Calculations on Cu2Ag4Au2Al (Cm) with r2SCAN+D3(BJ)-ATM+SOC (remark: doubtful: it includes the strain energy of another functional's geometry) yield an energy of mixing from Ag4Au4Al and Cu4Ag4Al in the Cm structure of -10.06 meV/atom.
Calculations on a (10-10) slab of Mg2Ga (R32) (9.2 Å thick) with GGA-PBEsol yield a density of states within about 0.2 eV of the Fermi level of 0.396 states/eV per atom.
With GGA-PBEsol, we obtain for K2Pd3Te4 (Fmmm) a volume of 29 Å³/atom.
With HSE06+D3, we obtain for a 2D slab of FeC6Sn2N6 (P-3) (2L) (remark: doubtful: the cell isn't fully relaxed) a theoretical band gap of 5.0 eV.
With HSE06, we obtain for a (10-10) slab of K2HfH6 (P-62m) (16.3 Å thick) an electron affinity of 0.6 eV.
Calculations on a (10-10) slab of Pt8Ag (P-31m) (8.3 Å thick) with r2SCAN+rVV10 yield a theoretical band gap of 0.0 eV.
Calculations on a (10-10) slab of PtCu4Ga (P-3m1) (7.2 Å thick) with r²SCAN yield a mean distance to the nearest neighbour of 2.476 Å, a distance between the film's outermost nuclei of 5.187 Å and a shortest distance between two atoms of 2.449 Å.
With MACE-MPA-0 (machine-learned potential), we obtain for TaVGe (Pnma) a volume of 15 Å³/atom.
Calculations on a (110) slab of LaZnSi (I41md) (7.5 Å thick) with HSE06 yield a theoretical band gap of 0.0 eV.
With GGA-PBEsol, we obtain for a (100) slab of LaCuIn3 (I4mm) (9.0 Å thick) (remark: doubtful) a density of states within about 0.2 eV of the Fermi level of 0.654 states/eV per atom.
With TM, we obtain for a neutral vacant Si site (site 2 of 3) in Sr2Mg5Si3 (P4mm) (30-atom cell, chemical potentials of the pure elements) (remark: doubtful: it includes the strain energy of another functional's geometry) a defect formation energy of 1.5 eV.
With BEEF-vdW, we obtain for a 2D slab of Ca2MnI6 (R-3) (2L) a theoretical band gap of 2.0 eV.
With HSE06, we obtain for LiVSe2 (R3m) a volume of 17 Å³/atom.
Experimentally, undoped MgSiO3 (enstatite, Pbca) has a band gap of 8.8 eV (300 K, normal-incidence specular reflectance). With DD-RSH-CAM, we obtain for a Se atom occupying a Mg lattice site in post-perovskite magnesium metasilicate (substitution level 1/6) a theoretical widest gap near the Fermi level of 5.194 eV and a theoretical gap between filled and empty levels of 5.194 eV.
Calculations on HfZr3Au2 (P4mm) with LDA yield a density of states within about 0.2 eV of the Fermi level of 0.504 states/eV per atom.
With PET-OMat-S (machine-learned potential), we obtain for a (11-20) slab of GaAlNP (P3m1) (7.0 Å thick) a surface energy of 0.4 J/m2.
Calculations on a Cd atom occupying an Al lattice site (site 6 of 8) in Al8AsSb7 (P3m1) (substitution level 1/32) with HSE06 (remark: doubtful) yield a theoretical widest gap near the Fermi level of 0.699 eV, a net spin moment of the cell of 0.000 μB and a largest spin moment on one atom of 0.000 μB.
Calculations on a Si atom occupying an In lattice site (site 2 of 2) in In3GaAs4 (Pmm2) (substitution level 1/12) with GGA-PBEsol yield a substitution energy of 1.0 eV.
Calculations on NaAuS2O8 (P21/c) with HSEsol (remark: doubtful) yield a theoretical widest gap near the Fermi level of 3.418 eV.
Calculations on a Hf atom occupying an Y lattice site in Y2PdGa7 (C222) (substitution level 1/6) with optB88-vdW yield a density of states within about 0.4 eV of the Fermi level of 0.354 states/eV per atom.
With r²SCAN, we obtain for a (11-20) slab of Mo2CSi (P-6m2) (8.9 Å thick) a mean distance to the nearest neighbour of 2.206 Å, a distance between the film's outermost nuclei of 7.530 Å and a shortest distance between two atoms of 1.977 Å.
Calculations on neutral antisite Se on the Pb sublattice (next to 4 S and 2 Se) in Pb4SSe3 (P4/mmm) (32-atom cell, chemical potentials of the pure elements) with LDA (remark: doubtful: it includes the strain energy of another functional's geometry) yield a defect formation energy of 2.7 eV.
Calculations on neutral antisite S on the Mo sublattice in NbMoS2Se2 (P-6m2) (24 atoms/cell) with r2SCAN+D3(BJ) yield a density of states within about 0.4 eV of the Fermi level of 0.506 states/eV per atom.
With HSE06, we obtain for a neutral vacant Te site in Y3AsTe2 (P-3m1) (54 atoms/cell) a density of states within about 0.4 eV of the Fermi level of 0.410 states/eV per atom.
With HSE06, we obtain for Hf3TiN4 (P4/mmm) a density of states within about 0.4 eV of the Fermi level of 0.305 states/eV per atom.
With r²SCAN, we obtain for an O atom occupying an As lattice site (next to 1 Ga and 3 In) in In2GaAlAs4 (Pm) (substitution level 1/16) a lattice constant a of 6.807 Å, a lattice constant b of 4.101 Å, a lattice constant c of 7.093 Å, a mean distance from the doped site to its 4 nearest neighbours of 2.227 Å and a change in volume per atom of -3.231 %.
Calculations on Al substituting for Ni (next to 5 Ge, 3 Ni, 1 Pd and 1 Si) in Pd4Ni4Ge5Si3 (Pm) (1 in 8) with r²SCAN yield a density of states within about 0.4 eV of the Fermi level of 0.307 states/eV per atom.
Calculations on Mg2Ga2S2Se3 (P-3m1) with LDA yield a mean electron mass of 0.13 m_e.
With GGA-PBEsol, we obtain for La2Pd6B (P-3m1) an energy of formation of -0.7 eV/atom.
Calculations on a Ta atom occupying a Nb lattice site (site 1 of 2) in ZrNb2MoS8 (P3m1) (substitution level 1/6) with SevenNet-l3i5 (machine-learned potential) (remark: doubtful: it includes the strain energy of another functional's geometry) yield a substitution energy of -0.1 eV.
Calculations on the (0001) surface of TiCu3 (P63/mmc) (8.3 Å film) with v2-sregTM yield a theoretical band gap of 0.0 eV.
Calculations on a 2D slab of InSb5Se4Te5 (Cm) (2L) with r2SCAN+D3(BJ) yield a theoretical band gap of 0.5 eV.